Task: estimate the HSEsol result for CuHgMn2O6 in C2/m.
Answer: formation energy per atom -1.3 eV atom⁻¹

Task: estimate the r2SCAN meta-GGA result for TiNb4Mo3 in Pmmm.
Answer: formation energy per atom -0.1 eV atom⁻¹

Task: estimate the r2SCAN meta-GGA result for As2Rh3Y in Pmmn.
Answer: formation energy per atom -0.9 eV atom⁻¹

Task: estimate the vdW-DF-cx result for Sb2SrZn2 in P-3m1.
Answer: formation energy per atom -0.5 eV atom⁻¹